Crystal	Space group	Case	Method	Remark	Result
InGaZnO4	P2/m	Si on Ga's site next to a vacancy of In, with its cations ordered, on the In site with 6 O neighbours at a mean 2.19 Å, net spin 1 μB at charge +1 and 2 μB at charge 0, in a metastable form at charge +1 and 0	hybrid DFT (HSE06)	the same atoms are lower as another defect; may be a broken-symmetry spin state; one charge is never the lowest (negative U); depends on the cell's size; from an extrapolated curve; such barriers missed their lab check, and real ones can be far lower	classical electron trapping barrier from configuration-coordinate potential energy curves, defect charge +1 before capture 1.53 eV; Marcus electron-capture barrier, q = +1 2.22 eV; classical hole-capture energy barrier from the crossing of the configuration-coordinate curves, initial charge 0 0.12 eV; non-radiative hole-capture barrier by Marcus theory, starting from charge state 0 0.13 eV
rutile SnO2	No. 136	scandium replacing tin (ScSn), charge 0, spin 1/2, about Cs symmetry, nucleus: Sn with 6 O at 2.06 to 2.08 Å, 4.8 Å from the atom with the most spin, mean of 2 alike	DD-PBE0 on HSE06 geometries	-	site spin magnetisation (Voronoi-cell integration) 0.000 electrons
the reaction AlH(CH3)2* → AlH(CH3)* + CH3* on Al-terminated θ-CuAl2(001) precovered with 6.8 I per nm²	-	1.46 nm² cell	harmonic transition-state theory on r²SCAN+rVV10//rev-vdW-DF2	the same calculation in rev-vdW-DF2 missed its lab check on clean surfaces' barriers; the surface itself rearranges	common logarithm of the rate constant of the back reaction in s⁻¹ per site, at 300 °C and unit coverages 3.1; log10 of the reactive sticking coefficient at 300 °C, neglecting site blocking by the layer -5.2
α-cristobalite SiO2(101) at a hydroxyl coverage of 4.9 nm⁻² (one OH per silanol Si)	-	reaction In-O-H* + ZnEt2 → In-O-ZnEt* + C2H6 (next cycle's ligand exchange; following O-H* + InMe3 → O-InMe2* + CH4 and then O-InMe2* + H2O → O-InMe(OH)* + CH4 and then O-InMe(OH)* + H2O → O-In(OH)2* + CH4; the grafted In is bonded to one O and one OH of the surface), 1.63 nm² cell	transition-state theory on rev-vdW-DF2//r²SCAN+rVV10	r2SCAN+rVV10 missed its lab check on barriers; the starting surface has a lower form	decadic logarithm of the unimolecular rate constant (s⁻¹) for reaction of the adsorbed complex at 300 °C 6.7; decadic logarithm of the unimolecular rate constant (s⁻¹) for reaction of the adsorbed complex at 400 °C 7.4
cubic Dy2O3	-	cerium replacing dysprosium (CeDy), on the 8a site with 6 O neighbours at a mean 2.28 Å, with the pure elements as reservoirs	hybrid DFT (HSE06)	a hybrid suits this metal reservoir poorly; the guest's 4f shell is frozen; not checked against measurements	formation energy with the Fermi level at midgap -0.81 eV; favored charge state for the Fermi level at the gap center 1 e; E_form at the VBM (q = +1) -3.54 eV; E_form at the VBM (q = 0) -0.34 eV; E_form at the VBM (q = -1) 5.03 eV
interstitial H near the interface of orthorhombic Hf0.5Zr0.5O2(100) on amorphous SiO2	-	6.2 Å into the orthorhombic Hf0.5Zr0.5O2 from interface 2, bonded to 1 O at charge +1, bonded to 1 Hf + 1 Zr at charge -1	hybrid DFT (HSE06)	one site in one model; a metastable level; the H stays a proton, with its electrons on the stack's own atoms; its depth differs with its charge; this method missed its lab check	(+1/0) charge transition level above the VBM of orthorhombic Hf0.5Zr0.5O2 5.30 eV; (+1/0) transition level below the conduction band minimum of orthorhombic Hf0.5Zr0.5O2 0.27 eV; E_t − E_v (+1/0), a-SiO2 5.66 eV; conduction band minimum of amorphous SiO2 minus the (+1/0) charge transition level 1.81 eV
aqueous cleavage of the Si-Si bond of SiH(OSiH3)2-SiH3 (a cluster model of silicon's native oxide) by water (helped by NH3)	-	3 further explicit waters, etchant at 1 mol/L, associative path	ωB97M-V/SMD//B3LYP-D4	this method missed its lab check	Gibbs free energy of the reactant complex relative to the separated reactants at 25 °C 33.7 kJ mol⁻¹; ΔG‡(TS1) vs. separated reactants (Si–O formation + H transfer, 25 °C) 51.6 kJ mol⁻¹; relative Gibbs energy of intermediate 1 (adduct, 25 °C, separated reactants = 0) 30.8 kJ mol⁻¹; Gibbs free energy ΔG at 25 °C of the second transition state, in which the Si–Si bond breaks, referenced to infinitely separated reactants 48.7 kJ mol⁻¹; second-intermediate free energy referenced to the free reactants (bond broken, entering group bonded to the centre, 25 °C) 18.1 kJ mol⁻¹; product-complex free energy at 25 °C, referenced to the free reactants -101.7 kJ mol⁻¹
the aqueous equilibrium [Fe(H2O)6]³⁺ + C7H6N2 ⇌ [Fe(C7H6N2)(H2O)5]³⁺ + H2O	-	ligand, in any protonation state: benzimidazole	r²SCAN-D4/SMD//B3LYP-D4 with no outer waters	the same calculation in ωB97M-V/SMD missed its lab check; the method's mean absolute error on like measurements is 10.1 log units	decadic logarithm of the complexation constant at 25 °C 5.9
electron-impact ion-pair formation from the gas-phase TiCl4–tetrahydrofuran adduct, giving TiCl4⁻ and the THF radical cation with the electron scattered	-	thf: tetrahydrofuran	B2GP-PLYP-D3(BJ)//ωB97X-D3(BJ)	not checked against measurements	thermochemical reaction threshold ΔE(0 K) 7.34 eV
H3PO4-assisted hydrolysis of the Si-O bond in Si(OH)3-OB(OH)2 (a borosilicate glass cluster model) in aqueous solution	-	3 further explicit waters, etchant at 1 mol/L, associative path	LC-ωPBE-D3(BJ)/SMD//B3LYP-D4	this method missed its lab check	product-complex free energy at 25 °C, referenced to the free reactants 19.8 kJ mol⁻¹
aqueous cleavage of the Si-O bond of Si(C(CH3)3)(OH)2-OSiH3 (a cluster model of a low-k film or a silane's monolayer) by water	-	3 further explicit waters, in pure water, associative path	ωB97M-V/SMD//B3LYP-D4	this method missed its lab check	in vacuo electronic energy contribution to the free energy of activation at 25 °C 35.3 kJ mol⁻¹; contribution of implicit solvation to the free energy of activation at 25 °C 15.3 kJ mol⁻¹; zero-point component ΔE_ZPE of the Gibbs activation energy at 25 °C 16.7 kJ mol⁻¹; thermal enthalpy term in the activation free energy at 25 °C -7.2 kJ mol⁻¹; −TΔS‡ at 25 °C 59.2 kJ mol⁻¹
ZrO2(-111) (monoclinic, hydroxylated, bridging OH at 4.5 nm⁻²)	-	F atom (bonded to Cl) of intact adsorbed ClF3, coverage 0.75 per nm²	r²SCAN on r²SCAN+rVV10 geometries	at best metastable, as a reacted form is lower; less sure, as electrons probably drifted into a level that the hole pulls down	Bader charge of F with the core hole (hole charge included) 0.08 e; Bader electrons gained by the adsorbate upon core-hole creation (overestimates the charge transfer) 0.44
β-Si3N4	-	rhenium replacing silicon (ReSi), charge 0, spin 1/2, about Cs symmetry, nucleus: N with 2 Si at 1.69 to 1.71 Å and 1 Re at 1.92 Å, 1.92 Å from the atom with the most spin, mean of 2 alike	PBEsol on HSE06 geometries	-	¹⁴N isotropic hyperfine coupling constant -0.66 MHz; ¹⁴N dipolar HFCC A_dip (A∥ = A_iso + 2A_dip) 5.18 MHz; C_Q(¹⁴N) -1.20 MHz; site spin magnetisation (Voronoi-cell integration) 0.108 electrons
ZrSiO4	I41/amd	La on Zr's site next to a vacancy of O, in its lowest form at each charge	DD-r²SCAN	the supercell may bias an open shell's anisotropy; not checked against measurements	rate of change of the formation energy with equibiaxial tensile strain in (001), charge -2, Fermi level at the top of the valence band -198 meV/%; strain derivative of the defect formation energy for uniaxial stress along [100] (tensile strain positive), charge state -2, E_F at the VBM, minimum over defect orientations -137 meV/%; max ∂E_form/∂ε for [100] uniaxial stress, tension positive, maximum taken over orientations, charge state q = -2, ε_F = VBM -51 meV/%
orthorhombic TiSi2	No. 70	randomly distributed Co_Ti substitutional defects, 2.9 per 100 lattice sites, or 9% of the Ti sites	DFT (PBEsol)	-	N(E_F) 0.38 states/(eV atom)
isolated Ni adatom on Al(111) under 1.5% biaxial tensile strain	-	-	transition-state theory on PBEsol with r²SCAN+rVV10's prefactor	not checked against measurements	Γ_hop per path in the easiest direction at 25 °C 2.4e+10 s⁻¹; Γ_hop per path in the easiest direction at 100 °C 6.4e+10 s⁻¹
2H-AlN	-	gallium–sulfur defect pair (GaAl–SN), charge 0, spin 1/2, about Cs symmetry, nucleus: S with 3 Al at 2.21 to 2.25 Å and 1 Ga at 2.36 Å, part of the defect, 2.36 Å from the atom with the most spin	DD-PBE0 on HSE06 geometries	the isotropic part lacks core polarization	³³S hfcc a_iso -1.54 MHz; ³³S axial hyperfine coupling constant b (where A∥ = a + 2b) -0.14 MHz
a-InZnO (In:Zn = 5:1)	-	O atom (of a hydroxyl; neighbours Zn at 1.96 Å (which has 4 O), In at 2.21 Å (6 O), In at 2.39 Å (6 O); H at 1.009 Å; 1.01 Å from the defect) at interstitial H (charge +1; as a hydroxyl; nearest metals Zn at 2.4 Å, In at 2.6 Å, In at 2.7 Å, In at 2.8 Å and Zn at 2.8 Å)	LAK on r²SCAN geometries	such values missed their lab check; a learned potential made the glass	nuclear quadrupole coupling constant C_Q of ¹⁷O -4.18 MHz; asymmetry parameter η of the electric field gradient tensor 0.22
a shorted capacitor of polar (Pca21) Hf0.5Zr0.5O2 (001) between O-ended RuO2(100) electrodes	-	8 cation planes thick, ordered alloy, rutile RuO2 strained to fit the film, abrupt single-domain model, polarization counted from cubic fluorite, with 1/2 O removed for each outermost cation at its top interface, polarized toward the top interface, polarity named as it started, planes counted from the interface that the polarization points away from	r²SCAN+rVV10	not checked against measurements; the film didn't stay uniform, so its phase and any polarization are only the starting ones; the relaxation didn't fully converge; an electrode reconstructed	mean Bader charge per cation in cation plane 7 2.67 e; mean Bader charge per cation in cation plane 8 2.60 e
amorphous In-Zn oxide (In:Zn = 1:5)	-	Zn atom (with a share of the trapped electrons; neighbours O at 2.01, 2.01 and 2.04 Å; nearest metal Zn at 2.60 Å; 1.99 Å from the defect) at an O vacancy (charge 0; the missing O was bonded to 1 In and 3 Zn; nearest metals Zn at 1.7 Å, Zn at 1.9 Å, Zn at 2.0 Å, In at 2.6 Å and Zn at 3.1 Å)	DFT (r2SCAN)	such values missed their lab check; a learned potential made the glass; it may ionize in a larger cell	C_Q (e²qQ/h) of ⁶⁷Zn 11.8 MHz; asymmetry parameter η of the electric field gradient tensor 0.38
NH2NH adsorbed on Ru(0001) already carrying 5.9 C2H5 adsorbates per square nanometre	-	1.02 nm² cell	rev-vdW-DF2	this method missed its lab check on clean surfaces	formation energy referenced to gas-phase NH3 and H2 1.06 eV; E_ads − E_ads(clean surface), positive if weaker 1.02 eV
zinc blende Ge0.5Si0.5	-	nitrogen interstitial (N_i), ordered model, charge +1, no free-carrier scattering, 1e20 defects/cm³, 300 K, relaxation-time approximation	HSE06 (partly with r²SCAN force constants) + T-matrix and Boltzmann transport	the same calculation in r2SCAN missed its lab check on dopants that give free carriers; rough, as its electronic state depends on the k-points; the real, disordered material conducts heat much less well	upper cutoff frequency for 50% of the cumulative phonon thermal conductivity 1.4 THz; Λ_ph at 50% cumulative κ_ph 240 nm
the first transition state in the aqueous cleavage of the Si-Ge bond of Si(OH)-Ge at a corner of a ten-atom cage cut from silicon and capped with H, as on a (111) face, with Si elsewhere (a cluster model of SiGe) by water	-	3 further explicit waters, in pure water, direct path with no adduct; at this point: Si-O forms, Si-Ge breaks and H transfer	ωB97M-V/SMD//B3LYP-D4	-	Wiberg bond index (WBI) for the Si-Ge bond to the departing group 0.52; IAO atomic charge at the Si centre 0.89 e; q_IAO(leaving Ge) -0.23 e; WBI of the forming Si–O bond 0.44
out-diffusion of O toward the Mo/Si-terminated t-MoSi2(110) surface	-	1.9 O atoms/nm², from its most stable site 2.15 to 4.3 Å deep to that up to 2.15 Å deep	RPBE on rescaled rev-vdW-DF2 geometries	not checked against measurements	overall barrier height excluding zero-point energy 0.79 eV
bare W(110)	-	band of the C-C stretch of CH bonded to two C and W (mixed with the bend of CH bonded to two C and W; bend of CH bonded to two C and two W; the 3rd highest in wavenumber of 3 such; one mode per cell) at the reacting site after the step aniline → NHPh* + H* (aniline dissociates at a bond to H), 1.1 nm² cell	r²SCAN+rVV10	the product may have lower forms	d_avg of the bonds involved in the stretching mode 1.454 Å; Cartesian force constant of the bonded pair projected onto the bond axis 23.4 eV/Å²; weight of the assigned motion in the band 36 %
hexagonal La2O3	P-3m1	F on O's site next to N on O's site, charge -1, spin 1/2, on the O site with 6 La at a mean 2.73 Å and the O site with 4 La at a mean 2.39 Å, about Cs symmetry, nucleus: La with 7 O at 2.31 to 2.77 Å, 3.96 Å from the atom with the most spin	r²SCAN on HSE06 geometries	this charge is never the stable one; the defect's images may have set the spin's place	site spin magnetisation (Voronoi-cell integration) 0.008 electrons
the reactant complex of the gas-phase oxidative addition Mo(C6H6)(CO)2 + Si2H6 → Mo(C6H6)(SiH3)2(CO)2	-	singlet	ωB97X-D3(BJ)	-	interatomic distance for the Si–Si bond that undergoes cleavage 2.32 Å; MBO(Si–Si), bond broken by the reaction 0.95; Mo···Si separation for the shorter bond made in the reaction 2.50 Å; Mo-Si Mayer index, shorter of the reaction's new bonds 0.71; internuclear distance R(Mo–Si) for the longer bond formed on going from reactants to products 4.09 Å; molybdenum–silicon Mayer bond order for the longer bond formed during the reaction 0.00
GaSb (110) surface, otherwise clean	-	reaction AsHC(CH3)3* → AsH* + H* + CH2C(CH3)2(g) (β-hydride elimination; the group's β H atom goes to a surface Sb atom that is three or more bonds from its site) at two bonded surface atoms (Ga-AsHC(CH3)3 and Sb-H), 1.58 nm² cell	ωB97M-V//r²SCAN+rVV10	not checked against measurements	energy change of reaction, final state = separated products 2.39 eV
3C-GaP	-	gold replacing gallium (AuGa), charge -1, spin 1/2, about Cs symmetry, nucleus: Ga with 4 P at 2.35 to 2.38 Å, 5.87 Å from the atom with the most spin, mean of 2 alike	r²SCAN on HSE06 geometries	the isotropic part lacks core polarization; in a test radical the isotropic part was over 25% off the all-electron value	isotropic hf interaction constant a of ⁶⁹Ga 35.6 MHz; ⁶⁹Ga anisotropic hyperfine parameter b (A∥ = a + 2b) 5.50 MHz
interstitial fluorine just below the molybdenum (111) surface	-	the most weakly bound atom of an adsorbed layer of 9.7 F atoms/nm² (5 per cell), with the others left on the surface, most stable site up to 2.15 Å deep	rev-vdW-DF2	metastable, as a structure with another adatom moved lies lower	F local vibrational mode (LVM) frequency, lowest of three, host frozen 318 cm⁻¹; median of the three fluorine vibration frequencies in the rigid-lattice approximation 441 cm⁻¹; ν_max(F) (highest of 3 modes, fixed host) 474 cm⁻¹
cubic ZrN	No. 225	B bound to the Zr vacancy, B next to 3 N	r²SCAN+rVV10 on rescaled r²SCAN geometries	not checked against measurements	interstitial B–vacancy binding energy without zero-point correction (positive = attractive) 1.38 eV; vacancy trap binding energy for the boron interstitial (attraction positive, r2SCAN ZPVE included) 1.38 eV
clean Rh(111)	-	band of the rock of CH3 bonded to Al (mixed with the Al-C stretch of CH3 bonded to Al; 2 modes per cell) at the reacting site after the step AlMe3 → AlMe2* + Me*, 1.0 nm² cell	r²SCAN+rVV10	the product may have lower forms	weight of the assigned motion in the band 67 %